DFT results

According to hybrid DFT (HSE06), As incorporated on the N sublattice complexed with Be incorporated on the Ga sublattice ($\mathrm{As_{N}}$–$\mathrm{Be_{Ga}}$) in GaN (charge 0, spin 1/2, about Cs symmetry, nucleus: Be with 3 N at 1.73 Å and 1 As at 2.28 Å, part of the defect, 2.28 Å from the atom with the most spin) has a ⁹Be hyperfine eigenvalue with the smallest magnitude of -0.01 MHz, an intermediate-magnitude principal ⁹Be hyperfine value of 4.69 MHz and a ⁹Be hyperfine tensor principal value of greatest absolute size of 4.72 MHz.